{"formula": "F on O's site in amorphous Ga2O3", "case": "at an O site originally bonded to Ga at 1.85 Å, Ga at 1.85 Å, Ga at 1.96 Å", "xc": "DD-PBE0", "remark": "a learned potential made the glass; not checked against measurements; one site in one model", "Fermi level, counted upwards from the conduction band minimum, at which the ion takes two electrons and parts into a neutral O vacancy and a distant ion (charge +1) [eV]": -0.53}
{"formula": "bare Mo(110)", "case": "band of the C-C stretch of CH3 bonded to C (mixed with the rock of CH3 bonded to C; the 2nd highest in wavenumber of 3 such; one mode per cell) at the reacting site after the step SiH3(NiPr2) → SiH3* + NiPr2*, 1.1 nm² cell", "xc": "rev-vdW-DF2", "remark": "such values missed their lab check in r2SCAN+rVV10; the product may have lower forms", "harmonic wavenumber [cm-1]": 812}
{"formula": "amorphous In-Ga-Zn-O (In:Ga:Zn = 10:1:1)", "case": "O atom (bonded to 3 In; 3.19 Å from the defect) at an O vacancy (charge 0; the missing O was bonded to 3 In and 1 Ga; nearest metals Ga at 1.7 Å, In at 1.9 Å, In at 2.4 Å, In at 2.9 Å and In at 3.5 Å)", "xc": "r²SCAN", "remark": "not checked against measurements; a learned potential made the glass; with the core hole its sign may differ", "initial-state O 1s binding-energy shift (relative to its element's mean in the defect-free film) [eV]": -0.12, "initial-state O 1s binding-energy shift (relative to the same atom without the defect) [eV]": 0.18}
{"formula": "gaseous GaC4Cl2H10N in the saturated vapor over solid Ga2(NHtBu)2Cl4", "case": "P21/c molecular crystal with 2 formula units in the primitive unit cell", "xc": "r2SCAN-D4//rev-vdW-DF2", "remark": "the same calculation in rev-vdW-DF2 missed its lab check on differences between like compounds; melting and decomposition are ignored; this method overstates metal-organics' vapor pressures, on average over tenfold; a very soft mode may overstate the entropy and pressure", "mole fraction (at the temperature where the vapor pressure is 1 Torr)": 1.7e-09}
{"formula": "AlHBr2* → AlBr2* + H* on the Al-terminated D0₂₃ ZrAl3(110) surface", "xc": "optB88-vdW//rev-vdW-DF2", "remark": "this method puts whole depositions too far uphill", "reaction energy (each species adsorbed separately) [eV]": 0.17}
{"formula": "gaseous Ti(OMe)3(SMe)", "case": "name: (methanethiolato)trimethoxotitanium", "xc": "binary-encounter-Bethe (BEB) theory on G0W0 levels//ωB97X-D3(BJ)", "remark": "not checked against measurements", "total electron-impact ionization cross section at 10 eV [Å²]": 0.425, "total electron-impact ionization cross section at 12 eV [Å²]": 1.65, "total electron-impact ionization cross section at 15 eV [Å²]": 4.29, "total electron-impact ionization cross section at 20 eV [Å²]": 9.88, "total electron-impact ionization cross section at 30 eV [Å²]": 17.9, "total electron-impact ionization cross section at 50 eV [Å²]": 24.4}
{"formula": "hydroxylated m-HfO2(-111) with 2.3 terminal and 2.3 bridging OH groups per nm²", "case": "band of the torsion of OH bonded to Hf (mixed with the motion of the slab's own bonds; one mode per cell) at the reacting site before the step O-H* + TaCl5 → O-TaCl4* + HCl, 1.3 nm² surface cell", "xc": "r2SCAN+rVV10", "remark": "less sure, as it couples to atoms that were held", "share of the named motion in the band [%]": 63}
{"formula": "molybdenum phosphide", "sg": "P-6m2", "case": "Pd_i migration", "xc": "r²SCAN", "Bader charge of Pd (at the transition state) [e]": -0.31, "magnetic moment of Pd (at the transition state) [μB]": 0, "relaxation volume (at the transition state) [Å³]": 22.8, "shortest Pd-Mo distance (at the transition state) [Å]": 2.31, "shortest Pd-P distance (at the transition state) [Å]": 2.49}
{"formula": "zinc blende gallium(III) phosphide", "sg": "F-43m", "case": "substitutional Mo impurity at the Ga site, net spin moment: 1 μB for charge 0, 0 μB for charge -1", "xc": "HISS", "remark": "such values missed their lab check", "relaxation energy (charge 0, from the geometry of charge -1) [eV]": 0.09, "Huang Rhys factor (charge 0, from the geometry of charge -1)": 3.2, "effective phonon energy (charge 0, along the 0/-1 configuration coordinate) [meV]": 25, "relaxation energy (charge -1, from the geometry of charge 0) [eV]": 0.09, "Huang Rhys factor (charge -1, from the geometry of charge 0)": 3.1, "effective phonon energy (charge -1, along the 0/-1 configuration coordinate) [meV]": 25}
{"formula": "cleavage of the Si–Cl bond in the Si(SiH3)3–Cl cluster model of halogen-etched silicon by HF2⁻ in aqueous solution", "case": "extra explicit waters: 3, etchant: 1 M, mechanism: associative", "xc": "PBE0-D3(BJ)/SMD//B3LYP-D4", "remark": "this method missed its lab check", "Gibbs energy barrier at 25 °C (largest rise from the reactants or any minimum reached first) [kJ/mol]": 32.2, "log10 of the Eyring rate per bond in s⁻¹ (25 °C, 1 mol/L of etchant)": 7.2}
{"formula": "wurtzite aluminum nitride", "case": "substitutional P impurity at the Al site, net spin moment: 0 μB for charge 0, 1 μB for charge -1", "xc": "HSE", "remark": "one charge is never the lowest (negative U)", "mass-weighted displacement ΔQ between the charge states (0/-1) [amu^½ Å]": 3.19, "largest displacement of an atom between the charge states (0/-1) [Å]": 0.48}
{"formula": "rutile TiO2 with 1 Ga for Ti and 1 Cl for O in 16 formula units", "case": "lowest arrangement found, stress-free, space group Cm, the ideal rutile cell's axes a ≤ b, single domain at 0 K and fixed strain", "xc": "r2SCAN+rVV10 with PBEsol's Born charges and ε∞", "remark": "this method missed its lab check; the rutile cell can't hold a distortion that may lower it; the cell is polar, so this may be a frozen ferroelectric's response; undoped rutile TiO2 comes out much too soft", "mean static permittivity": 143, "static permittivity along a": 92.1, "static permittivity along b": 92.1, "static permittivity along c": 244}
{"formula": "the reactant complex of the gas-phase abstraction Ta((CH3)3CN)(N(CH3)2)3 + CH3 → Ta(CH3C(CH2)(CH3)N)(N(CH3)2)3 + CH4", "case": "doublet", "xc": "ωB97X-D3(BJ)", "C-H distance (bond that the reaction breaks) [Å]": 1.10, "C-H Mayer bond order (bond that the reaction breaks)": 0.96, "C-H distance (bond that the reaction forms) [Å]": 3.63, "C-H Mayer bond order (bond that the reaction forms)": 0.00}
{"formula": "H_i in a-In-Ga-Zn-O (In:Ga:Zn = 3:1:2)", "case": "simulation cell of 168 atoms, sample ID 3", "xc": "HISS + transition-state theory with r2SCAN prefactors", "remark": "a learned potential made the glass; the activation energy is too high, to judge by measurements; corrected for the glass's own relaxation", "log10 of the diffusivity's Arrhenius prefactor in cm²/s (charge +1, 100 to 400 °C)": -0.7}
{"formula": "cubic BAs", "sg": "F-43m", "case": "Sr on B's site", "xc": "HSE", "remark": "not checked against measurements", "transition level above valence band (0/-1) [eV]": 0.92, "transition level below conduction band (0/-1) [eV]": 0.91}
{"formula": "zinc telluride", "sg": "F-43m", "case": "substitutional Sn impurity at the Zn site, net spin moment: 1 μB for charge +1, 0 μB for charge 0", "xc": "r²SCAN", "remark": "such energies were too low in their lab check", "vertical emission energy if radiative (electron capture at charge +1) [eV]": 0.76, "vertical photoionization energy (electron release from charge 0) [eV]": 1.24, "vertical emission energy if radiative (hole capture at charge 0) [eV]": 0.56, "vertical photoionization energy (hole release from charge +1) [eV]": 1.04}
{"formula": "the reaction cyclo[C(CH3)(SiI3)CHCHCHCH]* → (MeCp)* + SiI3* on Si-terminated ZrSi2(021) (axes c < a < b)", "xc": "rev-vdW-DF2", "remark": "not checked against measurements", "reaction energy (each species adsorbed separately) [eV]": -1.31}
{"formula": "TiN-on-TiN(100) thermal ALD (N/Ti-terminated starting surface, TiI4 pulse, then NH3 pulse, then H2 pulse)", "case": "doses: 10 Pa for 2 s then 100 Pa for 10 s then 100 Pa for 10 s, with 5 s purges", "xc": "a mean-field microkinetic model on rev-vdW-DF2 (worse than guessing on published processes)", "remark": "this model missed its lab check; the model lacks some of a nitride's states, so a lack of growth may be false; whether it grows is reversed if a metal atom can join or leave the film with one halogen; no growth of TiN; that may be false, as this functional puts deposition too far uphill", "net N growth per cycle (400 °C) [atoms/nm²]": 0.030, "net Ti growth per cycle (400 °C) [atoms/nm²]": 0.030}
{"formula": "two-layer SnSSe on PtSe2 heterostructure in the AbC BaC stacking, with S-Sn-Se sequence from the bottom in the top layer", "case": "stacking sequence read from the bottom up, capital letters denote anions, lattice-matched by strain", "xc": "HSE06 on r2SCAN+rVV10 geometries", "remark": "not checked against measurements", "theoretical band gap [eV]": 1.04}
{"formula": "solid Cr(C8H11N)(CO)3 (C8H11N has SMILES CN(C)c1ccccc1)", "case": "P-1 molecular crystal with 4 formula units in the primitive unit cell", "xc": "rev-vdW-DF2", "remark": "this method missed its lab check on differences between like compounds", "change in zero-point energy on sublimation [kJ/mol]": -4.7}
{"formula": "titanium trialuminide", "sg": "I4/mmm", "case": "complex of an Al vacancy defect and N in an interstitial position, vacant Al 2b site, D0_22 (TiAl3-type) lattice", "xc": "r²SCAN", "remark": "not checked against measurements", "formation energy relative to that of N's most stable site (extreme Al-rich limit, where a native defect costs no energy) [eV]": 1.66, "formation energy relative to that of N's most stable site (extreme Ti-rich limit, where a native defect costs no energy) [eV]": 1.00, "formation energy relative to that of N's most stable site (chemical potentials midway between their two extremes) [eV]": 1.33}
{"formula": "wz-CdS (P6_3mc) with 2.78% I substitution on the S sublattice, 5.5×10²⁰ cm⁻³", "case": "ordered doping with neutral centers, lattice parameters constrained to undoped r2SCAN+rVV10 values, excluding spin-orbit coupling", "xc": "TASK on r2SCAN geometries", "remark": "not checked against measurements", "band velocity relative to the undoped band's (corrected for the array's band folding, at the Fermi surface)": 1, "spectral weight kept by the unfolded band (at the Fermi surface) [%]": 98, "share of the band on I (at the Fermi surface) [%]": 0.9, "share of the band on the replaced atom before doping (at the Fermi surface) [%]": 1.3}
{"formula": "OH-terminated α-cristobalite SiO2(101), 4.9 single SiOH/nm²", "case": "reaction O-Co(MeCp)* + H2O → O-Co(OH)* + MeCpH (co-reactant's ligand exchange; following O-H* + Co(MeCp)2 → O-Co(MeCp)* + MeCpH; the grafted Co is bonded to one O and one OH of the surface), 1.63 nm² supercell", "xc": "transition-state theory on HSE06-D3(BJ)//r2SCAN+rVV10", "remark": "r2SCAN+rVV10 missed its lab check on barriers; a higher saddle may lie on the way; a spin crossing wasn't calculated; the products lie above the transition state; the reference surface relaxed to a lower form", "log10 of the rate constant of crossing the barrier in s⁻¹ (from the adsorbed state, 300 °C)": 6.8, "log10 of the rate constant of crossing the barrier in s⁻¹ (from the adsorbed state, 400 °C)": 7.7}
{"formula": "SiCl4* → SiCl3* + Cl* on the Ni-terminated δ-Ni2Si(100) surface (b < a < c setting) with 15.3 Si/nm² preadsorbed", "case": "supercell area of 1.05 nm²", "xc": "harmonic transition-state theory on rev-vdW-DF2", "remark": "this method missed its lab check on clean surfaces' barriers", "log10 of the forward rate constant in s⁻¹ (200 °C)": 5.0, "log10 of the forward rate constant in s⁻¹ (300 °C)": 6.3, "log10 of the forward rate constant in s⁻¹ (400 °C)": 7.2, "log10 of the backward rate constant in s⁻¹ (300 °C, per site at unit coverages)": -1.4, "log10 of the reaction probability per collision from the gas (300 °C)": -5.7}
{"formula": "CHCCCHO* dissociation to CHCCCH* + O* at the (100) surface of iridium", "xc": "rev-vdW-DF2", "C-O distance in the transition state (breaking bond) [Å]": 1.93, "magnitude of the transition state's imaginary frequency (rigid slab) [cm-1]": 446, "net Bader charge on the adsorbate in the transition state [e]": -1.08, "zero-point correction to the forward barrier [eV]": -0.07}
{"formula": "4H-SiC", "sg": "P63mc", "case": "Be on Si's site next to interstitial O, in its lowest form at each charge", "xc": "HSE", "remark": "a charge isn't stable at this strain; not checked against measurements", "change in formation energy at -2% biaxial strain in the (001) plane (charge -1, Fermi level at the valence band top) [meV]": 304}
{"formula": "a C dangling bond (backed by three C, a C on a Si site of the top layer) with added O near the interface of SiO2 on the polar faces of 4H-SiC (model 4)", "case": "1.1 Å into the 4H-SiC from interface 1, the Si face, (0001), of 4H-SiC against SiO2", "xc": "HISS", "remark": "one site in one model; the site was built around H, so may be tight; a lower structure may be missing; the passivant also bonds to other atoms; the defect moves or rebonds away from this site; not checked against measurements", "binding energy (positive if bound) relative to a free O atom (charge +1 before and after) [eV]": 4.11, "binding energy (positive if bound) relative to a free O atom (Fermi level at the VBM of 4H-SiC) [eV]": 4.11}
{"formula": "amorphous In-Zn oxide (In:Zn = 1:3)", "case": "O atom (bonded to 3 In and 2 Zn; to 2 In and 2 Zn without the defect; 3.72 Å from the defect) at an O vacancy with one H 3.4 Å away (charge -1; as H on metal; the missing O was bonded to 3 In and 1 Zn; the metals nearest to the vacant site are In at 1.7 Å, Zn at 2.0 Å, Zn at 2.2 Å, Zn at 2.7 Å and Zn at 3.0 Å)", "xc": "LAK on r2SCAN geometries", "remark": "such values missed their lab check; a learned potential made the glass; it may ionize in a larger cell; metals trap two of the electrons, and in HSE06 such forms are almost never as stable as charge +1", "quadrupole coupling C_Q of ¹⁷O [MHz]": -1.36}
{"formula": "the reaction Ru(tmm)(CO)3* → Ru(tmm)(CO)2* + CO* on Ru(0001) precovered with 7.5 CO per nm²", "case": "1.59 nm² cell, tmm: trimethylenemethane", "xc": "RPBE//rev-vdW-DF2", "remark": "an earlier saddle may be higher; the clean surface's value is doubtful", "energy of the transition state less that on the clean surface, both relative to the gas [eV]": 2.26}
{"formula": "amorphous In-Ga-Zn-O (In:Ga:Zn = 3:2:1)", "case": "In atom (bonded to 5 O; to 6 O without the defect; 2.46 Å from the defect) at an O vacancy holding one H (charge +1; as H on metal; the missing O was bonded to 2 In, 1 Ga and 1 Zn; nearest metals Ga at 1.8 Å, Zn at 2.1 Å, In at 2.2 Å, In at 2.5 Å and In at 3.4 Å)", "xc": "r²SCAN", "remark": "not checked against measurements; a learned potential made the glass; without the cell's charged background, about 0.2 eV higher per unit of positive charge; with the core hole its sign may differ", "initial-state In 1s binding-energy shift (relative to its element's mean in the defect-free film) [eV]": 0.03, "initial-state In 1s binding-energy shift (relative to the same atom without the defect) [eV]": 0.41}
{"formula": "wurtzite gallium(III) nitride", "sg": "P6_3mc", "case": "complex of a N interstitial and a substitutional Mn impurity at the Ga site, charge +1, spin 2, about Cs symmetry, nucleus: N with 1 N at 1.27 Å, 2 Ga at 2.01 Å and 1 Mn at 2.03 Å, part of the defect, 2.03 Å from the atom with the most spin", "xc": "DD-PBE0 on HSE06 geometries", "remark": "a state with opposed spins is lower; not HSE06's ground state", "isotropic ¹⁴N hyperfine coupling a [MHz]": 2.69, "axial ¹⁴N hyperfine coupling b (A∥ = a + 2b) [MHz]": 4.18, "quadrupole coupling eQVzz/h of ¹⁴N [MHz]": -1.68, "net spin on the atom (in its Voronoi cell) [electrons]": 0.208}
{"formula": "fluorinated wz-ZnO(10-10), 11.9 F nm⁻²", "case": "ligand transfer F* + Zn(acac)2 → acac* + ZnF(acac), which hands acac to a top Zn atom (originally bonded to 4 F and 1 O), 1.34 nm² supercell", "xc": "RPBE//r2SCAN+rVV10", "remark": "not checked against measurements; the surface is metastable, as it has a lower form", "adsorption energy before reaction (negative if bound) [eV]": 0.23, "reaction energy (from the separated reactants to the separated products) [eV]": 1.14, "reaction energy (from the separated reactants to the adsorbed products, before desorption) [eV]": 1.71, "desorption energy of the gaseous product [eV]": -0.58, "reaction energy (from the separated reactants to the separated products, in the surface's lowest form found) [eV]": 1.05}